amorphous Si3N4 with 4.3 NH2 and 4.3 NH per nm², carrying the product of N-H* + Mo(NtBu)2(NMe2)2 → N-Mo(NtBu)2(NMe2)* + HNMe2, reaction Mo(NtBu)2(NMe2)* + H2 → MoH(NtBu)2* + HNMe2, 2.33 nm² cell, gas at 10 Pa | transition-state theory on ωB97M-V//r2SCAN+rVV10 (remark: not checked against measurements; its edge-sharing tetrahedra may be unusually reactive; one patch of a glass that a learned potential made; the adsorbed and transition states count from slightly different forms of the surface; the reference surface relaxed to a lower form; the slab has a lower form) | Arrhenius activation energy E_a with the adsorbed state as initial state, T = 250 °C: 1.47 eV | log10 of the rate constant from the adsorbed state in s⁻¹ at 250 °C: -4.1